First-principles data

Crystal & Symmetry & Functional & Result \\
\hline
MgSnF6 & P-31c & SevenNet-0 (machine-learned potential) & lowest optical phonon frequency at Γ (imaginary shown as negative) 81.64 cm⁻¹ \\
Ba2RuCdN & P4/mmm & HSE06 & B0 57 GPa \\